DFT results

DFT-r2SCAN predicts that H in an interstitial position adjacent to O in an interstitial position in 4H-SiC (net spin 1 μB at charge 0 and 0 μB at charge -1, in a metastable form at charge -1) (remark: one charge is never the lowest (negative U); one charge would lose its carrier to a band; such values missed their lab check) has a relaxation energy (charge 0, from the geometry of charge -1) of 0.66 eV, a Huang Rhys factor (charge 0, from the geometry of charge -1) of 17, an effective phonon energy (charge 0, along the 0/-1 configuration coordinate) of 35 meV, an effective phonon energy (charge -1, along the 0/-1 configuration coordinate) of 36 meV and an emission width at 0 K (hole capture at charge -1) of 0.42 eV.

LAK on r2SCAN geometries predicts that the Ia-3 phase of In2O3 in which cerium substitutes for 6.25% of the indium atoms (1.9×10²¹ dopants per cm³) (periodic array of neutral dopants, site beside 6 O, at the undoped r2SCAN lattice, site symmetry 2, no spin-orbit coupling) (remark: not checked against measurements; another form is close in energy, and other methods may prefer it; one dopant per cell can't show mixed charge states; dopant states pin the Fermi level, so the carrier count is an estimate) has a number of free electrons per dopant of 0.32.

r2SCAN+rVV10 on rescaled rev-vdW-DF2 geometries predicts that subsurface interstitial N in the ferromagnetic Co(0001) slab (the most weakly bound atom of an adsorbed layer of 4.2 N atoms/nm² (2 per cell), with the others left on the surface, most stable site 2.15 to 4.3 Å deep) (remark: the same calculation in rev-vdW-DF2 missed its lab check on pure metals) has an energy relative to N on the surface of 0.86 eV.

LAK on r2SCAN geometries predicts that an O atom (bonded to 1 In and 3 Zn; 2.95 Å from the defect) at interstitial H (charge +1; as a hydroxyl; nearest metals Zn at 2.2 Å, Zn at 2.5 Å, In at 2.6 Å, In at 2.6 Å and In at 2.8 Å) in In-Zn-O in the amorphous phase (In:Zn at. ratio 1:2) (remark: such values missed their lab check; a learned potential made the glass) has a quadrupole coupling C_Q of ¹⁷O of 2.23 MHz.

DD-r2SCAN gives a substitutional S impurity at the As site adjacent to an As monovacancy in zinc-blende GaAs (F-43m) (net spin 0 μB at charge +2 and 1 μB at charge +1) (remark: one charge is never the lowest (negative U); the pair isn't bound at some charges; one vibration describes it poorly; such values missed their lab check) a Huang Rhys factor (charge +2, from the geometry of charge +1) of 48, an effective phonon energy (charge +2, along the +2/+1 configuration coordinate) of 12 meV, a Huang Rhys factor (charge +1, from the geometry of charge +2) of 34 and an effective phonon energy (charge +1, along the +2/+1 configuration coordinate) of 15 meV.

rev-vdW-DF2//r2SCAN+rVV10 gives the reaction O-H* + O-Zr(NEtMe)3* → (O)2Zr(NEtMe)2* + HNEtMe (later ligand exchange; following O-H* + Zr(NEtMe)4 → O-Zr(NEtMe)3* + HNEtMe; the grafted Zr is bonded to one O and two OH of the surface) on hydroxylated Al2O3(0001) of the α phase, with 15.3 bridging OH groups per nm² (1.37 nm² cell) (remark: r2SCAN+rVV10 missed its lab check on barriers; the path ends above the lowest product, and the step's own rise may be far lower) an overall barrier (largest rise from any state to a later one, desorption included) of 0.93 eV.

DFT-r2SCAN predicts that an In atom (with a share of the trapped electrons; neighbours O at 2.15, 2.23, 2.25 and 2.31 Å; nearest metal Ga at 2.74 Å; 1.59 Å from the defect) at an O vacancy (charge 0; the missing O was bonded to 1 In and 2 Ga; nearest metals In at 1.6 Å, Ga at 1.7 Å, Ga at 2.4 Å, Ga at 3.2 Å and Ga at 3.7 Å) in In-Ga-O in the amorphous phase (In:Ga at. ratio 1:2) (remark: such values missed their lab check, which had only other elements; a learned potential made the glass) has a quadrupole coupling C_Q of ¹¹⁵In of 234 MHz and a field-gradient asymmetry η of 0.42.

DFT-HSE06 predicts that C on O's site next to C on O's site in HfO2 (Pca21) (charge +1, spin 1/2, on the O site with 4 Hf at a mean 2.18 Å and the O site with 4 Hf at a mean 2.18 Å, about C1 symmetry, nucleus: C with 1 C at 1.31 Å and 4 Hf at 2.26 to 2.86 Å, part of the defect, 1.31 Å from the atom with the most spin) (remark: the electron may be partly the host's own) has a principal ¹³C hyperfine value (smallest in size) of -29.1 MHz, a principal ¹³C hyperfine value (middle in size) of -32.4 MHz, a principal ¹³C hyperfine value (largest in size) of 37.1 MHz and a core-polarization part of the isotropic ¹³C hyperfine coupling of -23.1 MHz.

rev-vdW-DF2//r2SCAN+rVV10 gives the reaction Ga(CH3)3(g) + NH2* → NH(Ga(CH3)2)* + CH4(g) (exchange with a surface group; the two bonds swap partners) at a surface Al atom on otherwise clean AlN(10-10) (a neighbouring N bears H, 1.23 nm² cell) (remark: not checked against measurements; other bonds change too; the reference surface relaxed to a lower form; the surface rearranged as it relaxed) a reaction energy (from the separated reactants to the separated products) of -1.49 eV and a reaction energy (from the separated reactants to the adsorbed products, before desorption) of -1.03 eV.

DFT-r2SCAN gives Na diffusing by the vacancy mechanism in NiSi2 (Fm-3m) (on Si's site, paired with a vacancy of Si) a Bader charge of Na (in the lowest state) of 0.79 e, a magnetic moment of Na (in the lowest state) of 0 μB, a relaxation volume (in the lowest state) of -3.9 Å³, a shortest Na-Ni distance (in the lowest state) of 2.34 Å and a shortest Na-Si distance (in the lowest state) of 2.97 Å.

DD-PBE0 on HSE06 geometries gives a substitutional Li impurity at the Mg site adjacent to a substitutional N impurity at the O site in rock-salt MgO (charge +3, spin 1/2, about Cs symmetry, nucleus: N with 2 O at 1.36 Å, 1 Li at 1.86 Å and 3 Mg at 2.34 to 2.46 Å, part of the defect and with the most spin) an isotropic ¹⁴N hyperfine coupling a of 42.7 MHz, an axial ¹⁴N hyperfine coupling b (A∥ = a + 2b) of 39.3 MHz, a quadrupole coupling eQVzz/h of ¹⁴N of 4.91 MHz and a net spin on the atom (in its Voronoi cell) of 0.605 electrons.

DFT-HSE06 predicts that Ti on Zr's site in a stack of amorphous ZrO2 between TiN(001) electrodes with 5.2 more O per nm² (2.3 Å from the electrode's outer plane at interface 1, at a site bonded to 1 N + 6 O, 8.6×10¹³ per cm²) (remark: one site in one model; includes a wider rearrangement of the stack; a hybrid's energy for a metal is a doubtful reference; not checked against measurements) has a formation energy at the electrode's Fermi level (against hcp Ti and hcp Zr) of 1.26 eV.

DFT-r2SCAN gives an O atom (bonded to 2 In and 2 Zn; 3.82 Å from the defect) at an O vacancy (charge +2; the missing O was bonded to 1 In and 3 Zn; nearest metals Zn at 2.3 Å, In at 2.3 Å, Zn at 2.6 Å, Zn at 2.7 Å and Zn at 2.7 Å) in In-Zn-O in the amorphous phase (In:Zn at. ratio 1:3) (remark: not checked against measurements; a learned potential made the glass; without the cell's charged background, about 0.2 eV higher per unit of positive charge; with the core hole its sign may differ) an initial-state O 1s binding-energy shift (relative to its element's mean in the defect-free film) of -0.13 eV and an initial-state O 1s binding-energy shift (relative to the same atom without the defect) of 0.09 eV.

LAK on r2SCAN geometries predicts that BP (F-43m) with a substitutional tellurium concentration of 1.3×10²¹ cm⁻³ (3.12% of the phosphorus sublattice) (periodic array of neutral dopants, at the undoped r2SCAN lattice, no spin-orbit coupling) (remark: not checked against measurements) has a Fermi level above the conduction band edge of 0.292 eV.

r2SCAN + Kubo-Greenwood on PBEsol geometries gives Pt randomly substituted for Rh in Rh (Fm-3m) (25.0 per 100 lattice sites, atoms at rest, averaged over directions) (remark: spin-orbit coupling, which is left out, would probably raise it) a residual resistivity of 4.0 μΩ cm and a residual resistivity per defect concentration of 0.16 μΩ cm per % of sites.

B3LYP-D4/C-PCM predicts that the third transition state in the aqueous cleavage of the Si-O bond of Si(NH2)2(OH)-OSiH3 (a cluster model of silicon oxynitride) by F⁻ with NH4⁺ (3 further explicit waters, etchant at 1 mol/L, its parts already together, associative path; at this point: Si-F forms) has a Si-O distance (bond to the leaving group) of 1.669 Å, a magnitude of the imaginary frequency of 149 cm-1, a Si-F distance (forming bond) of 2.497 Å and an angle between the forming bond and the bond to the leaving group of 170 degrees.

optB86b-vdW on r2SCAN geometries gives a substitutional Mg impurity at the Ni site in Ni2Al3 (P-3m1) (rich limits set by the pure elements or spontaneous vacancies, ignoring other compounds) (remark: not checked against measurements) a solution energy (Ni-rich, Mg from bulk Mg) of 2.59 eV and a solution energy (Al-rich, Mg from bulk Mg) of 1.05 eV.

PBE0-D3(BJ) on r2SCAN+rVV10 geometries predicts that the reaction In-O + H2 → In-H + H-O of one molecule with one In-O bond in amorphous In2O3 (at one 2.13 Å bond picked for a low transition state, with the attacked In bonded to 5 O, and the leaving O to 4 In at angles of 102°, 112° and 141° to the bond) (remark: a learned potential made the glass) has a computed gap of the cell at Γ (before the molecule comes) of 2.91 eV and a computed gap of the cell at Γ (with the molecule beside it, before it reacts) of 2.83 eV.

rev-vdW-DF2 predicts that an ordered monolayer of the alcohol C4H10O (R-OH → RO* + H*, R = butyl, H* on a surface anion) on bare monoclinic ZrO2(001) (2.48 molecules per nm², 2 per cell) (remark: this kind of calculation missed its lab check) has a monolayer thickness (from the uncoated surface's top atom to the molecules', not counting H) of 3.6 Å.

optB88-vdW//rev-vdW-DF2 gives the reaction C6H6* → cyclo[CCHCHCHCHCH]* + H* on Ru/Si-terminated CsCl-type RuSi(110) precovered with 14.4 Si per nm² (0.97 nm² cell) (remark: the same calculation in rev-vdW-DF2 missed its lab check on clean surfaces' barriers) an activation barrier from the adsorbed reactant of 1.45 eV and an energy of the transition state relative to the gas-phase reactant of 0.81 eV.

rev-vdW-DF2 on r2SCAN+rVV10 geometries gives one F atom on suspended 1H-WSe2 monolayer with a closest-spaced top–bottom pair of Se vacancies (at the transition state for passing through) (remark: bonds of the sheet break open) a net spin moment of 1 μB.

ωB97M-V//ωB97X-D3(BJ) predicts that the protolytic cleavage of a ligand from MoI4 by (CH3)3CNH2 yielding Mo((CH3)3CNH)I3 and HI in the gas phase (remark: this method missed its lab check on transition metals' reaction enthalpies) has a reaction enthalpy at 298 K of 9.0 kJ/mol, a Gibbs energy of reaction at 100 °C and 1 bar of 13.1 kJ/mol, a Gibbs energy of reaction at 200 °C and 1 bar of 14.4 kJ/mol, a Gibbs energy of reaction at 300 °C and 1 bar of 15.6 kJ/mol and a Gibbs energy of reaction at 400 °C and 1 bar of 16.7 kJ/mol.

DFT-r2SCAN predicts that a Ga atom (bonded to 5 O at 1.85 to 2.25 Å) in In-Ga-O in the amorphous phase (In:Ga at. ratio 1:1) (defect-free, quenched sample 5) (remark: such values missed their lab check; a learned potential made the glass) has a quadrupole coupling C_Q of ⁷¹Ga of -12.1 MHz and a field-gradient asymmetry η of 0.55.

r2SCAN with HSE06 band edges predicts that a substitutional Ba impurity at the Al site in zinc-blende AlP (F-43m) (remark: not converged with the cell's size; a charge may not be stable; an unsure finite-size correction; this method missed its lab check) has a transition level above valence band (+3/+1) of 0.00 eV and a transition level below conduction band (+3/+1) of 2.28 eV.